Calculated properties

At the r2SCAN on HSE06 geometries level, N on O's site next to a vacancy of La in hexagonal La2O3 [P-3m1] (charge -3, spin 1/2, on the O site with 6 La at a mean 2.73 Å, about C1 symmetry, nucleus: N with 5 La at 2.42 to 2.77 Å, part of the defect and with the most spin) shows an e²Qq/h (¹⁴N) of 5.72 MHz and a spin density integrated over the atom's Voronoi cell of 0.883 electrons.

According to r2SCAN meta-GGA, Ar bound to a monovacancy in Ti [P6_3/mmc] (nearest neighbors of Ar: 12 Ti) (remark: not checked against measurements) has a vacancy trapping energy of interstitial argon neglecting zero-point energy (positive when trapping is favorable) of 2.56 eV and a vacancy trapping energy of interstitial argon with zero-point correction (positive when trapping is favorable) of 2.59 eV.

At the LC-ωPBE-D3(BJ)/SMD//B3LYP-D4 level, the aqueous-phase reaction Ga(OH)F(H2O)-NHGa(OH)2(H2O) + H2O2 breaking the Ga-N bond but not the O-O bond of H2O2 (cluster model of GaN) (3 additional explicit water molecules, 1 M etchant, pathway in which the metal first binds the incoming group) (remark: this method missed its lab check; includes the metal's uptake of water; the metal may hold too few waters; forms with a further bridge, which can be much lower, were left out) shows a Gibbs free energy of association of the separated reactants into the reactant complex at 25 °C of 1.9 kJ mol⁻¹, a Gibbs free energy of the first transition state (Ga-O bond formation and H transfer) relative to the separated reactants at 25 °C of 44.0 kJ mol⁻¹, a Gibbs free energy of the intermediate (bond intact, new non-water ligand on the metal) relative to the separated reactants at 25 °C of 6.8 kJ mol⁻¹, a ΔG of TS2 vs. separated reactants (Ga–N cleavage, 25 °C) of 77.0 kJ mol⁻¹ and a free energy of the product complex with respect to the isolated reactants at 25 °C of -3.1 kJ mol⁻¹.

According to G0W0@ωB97X-D3(BJ)//ωB97X-D3(BJ), gaseous Ru(CO)3(OH2) (name: aquatricarbonylruthenium) (remark: not checked against measurements) has a binding energy of the occupied level numbered 7 from the HOMO, degenerate sets counted once of 15.1 eV, a binding energy of the occupied level numbered 8 from the HOMO, degenerate sets counted once of 15.5 eV, a binding energy of the occupied level numbered 9 from the HOMO, degenerate sets counted once of 17.3 eV, a binding energy of the occupied level numbered 10 from the HOMO, degenerate sets counted once of 18.3 eV, a binding energy of the occupied level numbered 11 from the HOMO, degenerate sets counted once of 18.6 eV and a binding energy of the occupied level numbered 12 from the HOMO, degenerate sets counted once of 21.0 eV.

At the r2SCAN with semicore states level, an O atom (bonded to 4 Zn at 1.96 to 2.00 Å) (the higher in coupling of 2 such) in amorphous GaZnO_x (Ga/Zn = 1/5) (undefected host, quenched structure no. 4) (remark: such values missed their lab check; a learned potential made the glass; the sign means little, as η is near 1) shows a ¹⁷O QCC (C_Q) of -1.57 MHz.

According to r2SCAN meta-GGA, Cd migration by the vacancy mechanism in Ni2Al3 [P-3m1] (starting from Cd on Ni's site and a vacancy of Ni, whose lowest pair has Cd moved to Al's site) (remark: this method missed its lab check; an upper bound) has a diffusion activation energy at constant vacancy concentration of 2.25 eV.

At the HSE06 on r2SCAN+rVV10 geometries level, wurtzite GaN with Zn on 16.7% of the cation sites and Ti on 16.7% of the cation sites ((0001) film at -2% biaxial strain, one quasi-random Ga32Zn8Ti8N48 cell, uniform polarization reversal through the layered hexagonal structure) (remark: not checked against measurements) shows a ΔEsw (switching barrier) of 519.4 meV per formula unit.

At the LAK on r2SCAN geometries level, an O atom (bonded to 2 Ga and 1 Zn; 2.99 Å from the defect) at an O vacancy holding one H (charge -1; as H on metal; the missing O was bonded to 1 In, 2 Ga and 1 Zn; nearest metals Ga at 1.7 Å, Zn at 2.1 Å, In at 2.3 Å, Ga at 2.6 Å and Ga at 3.4 Å) in amorphous In-Ga-Zn oxide (In:Ga:Zn = 1:4:1) (remark: such values missed their lab check; a learned potential made the glass; metals trap two of the electrons, and in HSE06 such forms are almost never as stable as charge +1; includes a lasting rearrangement of the glass; the sign means little, as η is near 1) shows a ¹⁷O QCC (C_Q) of -2.99 MHz.

At the r2SCAN meta-GGA level, O on C's site next to Sn on C's site in C [Fd-3m] (charge +1, Cs symmetry, atom: the defect's O, with 2 C and 1 Sn as neighbours) shows a largest principal self-force constant with all other atoms frozen of 48.8 eV/Å², an on-site force constant along the intermediate principal axis (all other atoms fixed) of 30.5 eV/Å² and a smallest eigenvalue of the on-site force-constant matrix with all other atoms held fixed of 20.0 eV/Å².

According to HISS, a Ge dangling bond (backed by three Ge) with added H near the interface of GeO2 on Ge(001) (0.8 Å into the Ge from interface 1) (remark: one site in one model; a lower structure may be missing; not checked against measurements) has an energy required to remove the H atom to a free neutral atom at fixed defect charge 0 of 3.15 eV, a binding energy relative to an isolated H atom with the Fermi level at the Ge valence band maximum (positive = bound) of 3.15 eV, a H detachment energy to a free atom (electron chemical potential at Ge midgap, positive if bound) of 3.00 eV and a binding energy relative to an isolated H atom with the Fermi level at the Ge conduction band minimum (positive = bound) of 2.54 eV.

According to r2SCAN meta-GGA, an O atom (bonded to 4 Zn; 2.98 Å from the defect) at an O vacancy holding one H (charge +1; as H on metal; the missing O was bonded to 1 Ga and 3 Zn; nearest metals Ga at 1.9 Å, Zn at 2.1 Å, Zn at 2.7 Å, Ga at 2.8 Å and Zn at 3.1 Å) in amorphous Ga-Zn oxide (Ga:Zn = 1:1) (remark: such values missed their lab check; a learned potential made the glass) has a ¹⁷O QCC (C_Q) of 2.47 MHz and an asymmetry parameter of the nuclear quadrupole interaction of 0.31.

According to r2SCAN+rVV10, wurtzite GaN co-doped with Mg (16.7% of cation sites) and Hf (16.7% of cation sites) (biaxially strained (-2%) (0001) film, single Ga32Mg8Hf8N48 SQS, coherent polarization reversal through the layered hexagonal phase) has a mean anion shift relative to the cation sublattice of 1.317 Å and a path-averaged dynamical charge of the anion of -2.93 e.

According to harmonic transition-state theory on RPBE//rev-vdW-DF2, the reaction Si3H8* → SiH3SiH2* + SiH3* on Ni/Si-terminated NiSi(111) precovered with 1.9 Me-amd per nm² (1.54 nm² cell, Me-amd: N,N'-dimethylacetamidinate) (remark: the layer rearranges into a higher form than its reference, and a lower one may exist; the search may have missed a lower arrangement of the layer; the barrier may be far too high, as the top wasn't joined to the reactant; no saddle, as the path falls straight to the products) has a common logarithm of the rate constant of the back reaction in s⁻¹ per site, at 300 °C and unit coverages of -12.2 and a log10(sr) at 300 °C, with sr the reactive sticking coefficient without blocking by the layer of -15.8.

According to r2SCAN+rVV10//rev-vdW-DF2, TiI4 on Al3Ti(110) with Al termination and an H precoverage of 17.1 per nm² (1.4 nm² of surface per periodic cell) (remark: the same calculation in rev-vdW-DF2 missed its lab check on clean surfaces; the surface itself rearranges; the layer rearranges into a higher form than its reference, and a lower one may exist; an adsorbed state may be short-lived; it may split as it lands; the search may have missed a lower arrangement of the layer) has an E_ads (negative if bound) of -1.41 eV.

According to ωB97X-D3(BJ), the reactant-side complex (gas-phase ligand exchange, WBr5 + SiH2I2 → WBr4I + SiH2BrI) (S = 1/2) has a scissile W–Br bond distance of 2.46 Å, a Mayer bond order of the reaction's scissile W–Br bond of 1.02, a scissile Si–I bond distance of 2.45 Å, a Mayer bond order of the reaction's scissile Si–I bond of 1.01, a d(W–I) for the bond formed by the reaction of 2.95 Å and a W-I Mayer bond order (bond formed by the reaction) of 0.50.

At the rev-vdW-DF2 with HSE06 band edges level, a K substitutional on Ta (K_Ta) in orthorhombic N5Ta3 (site 8f (6 N, ⟨d⟩ = 2.09 Å), chemical potentials of the pure elements) (remark: not converged with the cell's size; not checked against measurements) shows a defect formation energy at mid-gap of 6.79 eV and a q minimizing the formation energy E_f(q) at EF = Eg/2 above the VBM of 2 e.

At the r2SCAN on r2SCAN+rVV10 geometries level, a surface Ge atom (bonded to 3 Ge, and to C of the adsorbate; 1.6 Å below the adsorbate-free surface's top heavy atom) beside reacted InMe3 (split into C2H6In (on O) and CH3 (on Ge)) on germanium (100) surface (2×1) whose dimers each carry one hydrogen atom and one OH group, with all the groups on the same side of the row (0.78 nm⁻² coverage) (remark: other products may be lower) shows an initial-state Bader charge of Ge (no core hole) of 0.40 e and a Bader charge of Ge with the core hole (hole charge included) of 0.07 e.

At the optB88-vdW//rev-vdW-DF2 level, Hf(HN(CH3)2)CpN adsorbed on Hf/N-terminated HfN(100) (remark: the same calculation in rev-vdW-DF2 missed its lab check) shows a formation energy (reference phases: Hf(s), CH4(g), NH3(g), H2(g)) of 4.51 eV.

According to harmonic transition-state theory on r2SCAN+rVV10//rev-vdW-DF2, the surface reaction CH3OH_ads → CH3O_ads + H_ads on Ir(211) with 12.8 × 10¹⁴ cm⁻² of preadsorbed F (1.09 nm² of surface per periodic cell) (remark: the same calculation in rev-vdW-DF2 missed its lab check on clean surfaces' barriers; the layer rearranges into a higher form than its reference, and a lower one may exist; the barrier may be far too high, as the path may not begin at the reactant's lowest pose) has a common logarithm of the rate constant of the back reaction in s⁻¹ per site, at 300 °C and unit coverages of 5.8.

According to r2SCAN with half a core hole, an O atom (neighbours Ga at 1.85 Å (which has 4 O), Ga at 1.92 Å (5 O), Ga at 1.95 Å (5 O)) in amorphous Ga2O3 (defect-free, quenched sample 8, 1 eV broadening, energy scale calibrated to ZnO's measured peak) (remark: such values missed their lab check; a learned potential made the glass) has a X-ray absorption onset E_onset at the O K edge (0.25 Mb criterion) of 532.81 eV, an intensity-weighted mean energy of the O K-edge absorption (528–548 eV) of 539.39 eV, a 1st peak energy in O K-XANES (of 3 peaks) of 536.1 eV, an energy of the 2nd of 3 maxima in the oxygen K-edge X-ray absorption spectrum of 539.9 eV and a position of the 3rd of 3 oxygen K-edge X-ray absorption peaks of 542.2 eV.

According to rev-vdW-DF2, an ordered monolayer of the silanetriol C6H8O3Si (O-H* + R-Si(OH)3 → O-Si(OH)2R* + H2O, R = phenyl) on hydroxylated monoclinic ZrO2(-111) surface carrying 4.5 bridging OH per nm² (areal density 2.25 nm⁻², 1-molecule supercell) (remark: the silanes aren't cross-linked; protons moved, so the layer isn't quite the equation's product; includes a rearrangement of the surface) has a mean count of surface attachment bonds of 3 per molecule, a Si(molecule)–O(surface) bond length of 1.66 Å and a mean bond length between adsorbate O and surface Zr of 2.54 Å.

According to r2SCAN ΔSCF, a defect pair of a Mg substitutional on B and a Mg substitutional on B (Mg_B–Mg_B) in h-BN (at the measured lattice, charge 0, atom: Mg with 4 N at 1.98 to 2.24 Å, part of the defect) (remark: such values missed their lab check, which had only other elements; the frozen core may make Mg's shifts 10 to 20% too large) has a Mg 2p core-level binding energy shift relative to substitutional Mg on the B site in charge state -1 of 2.71 eV, a Mg 2p initial-state CLS vs. Mg_B (q = -1) of 2.68 eV and a final-state component of the Mg 2p CLS (vs. Mg_B with q = -1) of 0.03 eV.

At the r2SCAN+rVV10 level, O-deficient, Ba-doped monoclinic HfO2 (P21/c), 6.25% of cation sites holding Ba and 3.12% of O sites empty for charge neutrality (on a (111) polar-phase template at +2% epitaxial strain, in its own energetically favored orientation, one Hf30Ba2O62 quasirandom configuration) (remark: not checked against measurements; the monoclinic phase is strongly distorted) shows a relative energy with respect to the ferroelectric Pca2_1 film of 29.7 meV per formula unit.

According to G0W0@r2SCAN + r2SCAN relaxation energies, interstitial P (P_i) in β-F3Y (remark: a lower state may be missing; a charge may not be stable; an unsure finite-size correction; the carriers may be the host's own; the host's gap may be too narrow; not converged with the cell's size; not checked against measurements) has a (4-/5-) transition level above the valence band of 11.39 eV.

At the RPBE at r2SCAN's lattice level, a defect pair of a Ge substitutional on Si and antisite Si on the N sublattice (Ge_Si–Si_N) in beta-N4Si3 [P6_3/m] (q = +2, point group Cs) shows a mean separation of the defect's silicon atom from 3 neighbouring nitrogen atoms of 1.708 Å.

According to HSE06 hybrid DFT, a Si dangling bond (backed by three Si, a centre of the Pb family) near the interface of SiO2 on Si0.75Ge0.25(110) strained to Si (0.9 Å into the Si0.75Ge0.25 from interface 1, total charge +1, reaction: Si-H → bare Si + H in a nearby bond) (remark: one path at one site in one model; this method missed its lab check) has a reverse energy barrier of 0.73 eV.

According to r2SCAN+rVV10, a wurtzite-type Ga0.67Sc0.33N(0001) capacitor with Rh-terminated RhAl(001) electrodes at zero bias (8 cation planes thick, ordered alloy with zigzag chains of the rarer cation, CsCl-type RhAl strained to fit the film, abrupt single-domain model, at the interface that the polarization points away from) (remark: not checked against measurements) has a film–electrode spacing, measured from the outermost cations to the first electrode plane of 2.52 Å, a buckling of the first electrode layer of 0.16 Å, a net charge of the nearer electrode half by Bader partitioning, normalised to interface area of 1.91 e/nm², a mean QTAIM charge of the outermost N atoms in the film of -1.49 e and a maximum N–cation rumpling at the film's termination (positive for N outward) of 0.76 Å.

At the DFT-LDA level, wurtzite AlN in which Zn replaces 4.17% of the cations and O replaces 4.17% of the anions (zero stress, one Al46Zn2N46O2 SQS supercell, best unconstrained minimum-energy path found for switching 48 f.u.) (remark: not checked against measurements) shows a ΔEsw (switching barrier) of 91.8 meV per formula unit.

According to PW6B95-D3(BJ)//ωB97X-D3(BJ), vapor-phase SiCl2 insertion into a bond of MoI4 producing Mo(SiCl2I)I3 (remark: the same calculation in ωB97M-V missed its lab check on transition metals' reaction enthalpies; the bond is only partly broken in the product) has a ΔH_rxn at 298 K of -122.9 kJ mol⁻¹.

At the r2SCAN with HSE06 band edges level, a Mg substitutional on Zn (Mg_Zn) in O4SnZn2 [P4_122] (Wyckoff 4a site, 6-fold coordinated by O, mean neighbour distance 2.13 Å) shows a single stable charge state of the dopant of 0.00 e.

At the harmonic transition-state theory on rev-vdW-DF2 level, hydrogen loss from adsorbed SiH2I2 (SiH2I2* → SiHI2* + H*) on the Si-terminated C54-TiSi2(111) slab carrying 3.7 preadsorbed N(CH3)2/nm² (1.36 nm² of surface per periodic cell) (remark: this method missed its lab check on clean surfaces' barriers) shows a log10(sr) at 300 °C, with sr the reactive sticking coefficient without blocking by the layer of -8.2.

According to detailed balance with unit sticking on rev-vdW-DF2, CH3Cl* on Al/Ru-terminated RuAl(110) (remark: this method missed its lab check on binding energies) has a log₁₀ of the desorption rate coefficient in s⁻¹ at 200 °C of 8.4, a log₁₀ of the desorption rate coefficient in s⁻¹ at 300 °C of 9.5 and a log₁₀ of the desorption rate coefficient in s⁻¹ at 400 °C of 10.2.